Simulation summary

[r2SCANh] Tl2Cu2SnTe4 (Fmm2): calculated min. direct gap = 0.97 eV, calculated E_gap with SO coupling = 0.69 eV, mass density = 7.36 g cm⁻³, energy above the convex hull of competing phases = 12 meV per atom
[PBE0] TbMg4O(BO3)3 (Cm) (remark: 4f levels left out): calculated min. direct gap = 6.59 eV